Task: estimate the DFT (r2SCAN) result for La₃NSi in Pnma.
Answer: total magnetic moment per atom 0.14 μ_B/atom

Task: estimate the DFT (r2SCAN) result for Cu4InP10 in R3m.
Answer: total magnetic moment per atom 0.00 μ_B/atom

Q: What does DFT (r2SCAN) give for Nb₃Pd in Cmmm?
A: The total magnetic moment per atom is 0.00 μ_B/atom.

Q: What does hybrid DFT (HSE06) give for ZnMnSi2O6 in C2/c (remark: the magnetic order is undecided)?
A: The total magnetic moment per atom is 0.00 μ_B/atom.

Task: estimate the DFT (r2SCAN) result for As₃Cd₄Na in R-3m.
Answer: total magnetic moment per atom 0.00 μ_B/atom

Task: estimate the DFT (r2SCAN) result for As₁₆Be₇Ge₈Ru in P1.
Answer: total magnetic moment per atom 0.00 μ_B/atom

Task: estimate the DFT (r2SCAN) result for Cd₂P₃Sr₂ in C2/m.
Answer: total magnetic moment per atom 0.00 μ_B/atom

Q: What does DFT (r2SCAN) give for B₆NaNbO₁₈Sr₆ in R-3?
A: The total magnetic moment per atom is 0.00 μ_B/atom.

Task: estimate the hybrid DFT (HSE06) result for Cu2GeSe2S in Cc.
Answer: total magnetic moment per atom 0.00 μ_B/atom

Task: estimate the DFT (r2SCAN) result for Cd₃Pd₄Sc in I4/mmm.
Answer: total magnetic moment per atom 0.00 μ_B/atom

Q: What does HSEsol give for As₁₆CuSn₈Zn₇ in I-4?
A: The total magnetic moment per atom is 0.00 μ_B/atom.

Task: estimate the DFT (r2SCAN) result for Au₂Ba₄O₈Sr in I4/mmm.
Answer: total magnetic moment per atom 0.00 μ_B/atom

Q: What does DFT (r2SCAN) give for CdMg₁₄Sn in P-6m2?
A: The total magnetic moment per atom is 0.00 μ_B/atom.

Q: What does DFT (PBEsol) give for CN₃Zr₄ in R-3m?
A: The total magnetic moment per atom is 0.00 μ_B/atom.

Task: estimate the r²SCAN+rVV10 result for Al₃Hf₄ in P6/mmm.
Answer: total magnetic moment per atom 0.00 μ_B/atom

Task: estimate the DFT (r2SCAN) result for Fe4Al2C in I41/amd (remark: the magnetic order is undecided).
Answer: total magnetic moment per atom 0.28 μ_B/atom

Task: estimate the DFT (r2SCAN) result for In₇O₃₂ReV₈ in C2/m (remark: the magnetic order is undecided).
Answer: total magnetic moment per atom 0.04 μ_B/atom

Task: estimate the DFT (r2SCAN) result for YB4 in P4/mbm.
Answer: total magnetic moment per atom 0.00 μ_B/atom

Task: estimate the r²SCANh result for As₁₆P₁₆Si₁₆SnZn₁₅ in C2.
Answer: total magnetic moment per atom 0.00 μ_B/atom

Task: estimate the DFT (r2SCAN) result for Ti6CN2 in C2/m.
Answer: total magnetic moment per atom 0.00 μ_B/atom

Task: estimate the DFT (PBEsol) result for GaNZr₂ in P6₃/mmc.
Answer: total magnetic moment per atom 0.00 μ_B/atom

Task: estimate the DFT (r2SCAN) result for AuLiMg in P3m1.
Answer: total magnetic moment per atom 0.00 μ_B/atom

Task: estimate the DFT (r2SCAN) result for AlRhTh in P-62m.
Answer: total magnetic moment per atom 0.00 μ_B/atom

Q: What does DFT (r2SCAN) give for IrCuB in Fdd2?
A: The total magnetic moment per atom is 0.00 μ_B/atom.

Task: estimate the DFT (PBEsol) result for CoGeLiTi in F-43m.
Answer: total magnetic moment per atom 0.00 μ_B/atom

Q: What does DFT (r2SCAN) give for Au₃Dy₃P₄ in I-43d (remark: 4f moments left out)?
A: The total magnetic moment per atom is 0.00 μ_B/atom.

Q: What does DFT (r2SCAN) give for O₇Ta₂Th in Cmcm?
A: The total magnetic moment per atom is 0.00 μ_B/atom.

Q: What does DFT (r2SCAN) give for CaZn₂ in P6₃/mmc?
A: The total magnetic moment per atom is 0.00 μ_B/atom.

Task: estimate the HSEsol result for Ag₁₆Al₈In₈Se₃₁Te in P1.
Answer: total magnetic moment per atom 0.00 μ_B/atom

Task: estimate the r²SCAN+rVV10 result for O₇Si₂Ti₂ in C2/m.
Answer: total magnetic moment per atom 0.00 μ_B/atom

Task: estimate the DFT (r2SCAN) result for HgLa₃N in Pm-3m.
Answer: total magnetic moment per atom 0.00 μ_B/atom

Q: What does r²SCAN+rVV10 give for Cd₂Hg in I4/mmm?
A: The total magnetic moment per atom is 0.00 μ_B/atom.